{"compound": "Sc4BiTe2Se", "space_group": "P2/m", "system": "neutral B interstitial, 32-atom cell", "method": "r2SCAN", "density of states within about 0.4 eV of the Fermi level [states/eV per atom]": 0.560}
{"compound": "La2Pd3TiSn4", "space_group": "C222", "system": "Pb substituting for Sn (site 2 of 3), 1 in 12", "method": "r2SCAN+SOC", "density of states within about 0.4 eV of the Fermi level [states/eV per atom]": 0.511}